| Crystal | Space group | System | Theory | Volume [Å³/atom] |
|---|---|---|---|---|
| Ag2Ga2STe3 | P3m1 | - | BEEF-vdW | 29.6 |
| trigonal TaWNb2S8 | P3m1, #156 | - | r2SCAN+D3(BJ) | 19.1 |
| monoclinic ordered Si0.5Ge2.5Sb4 | Cc, #9 | - | HSE12 | 30.7 |
| Ag2SiSe3 | P21/c | -3.6% uniaxial strain along [010] | r²SCAN | 24.2 |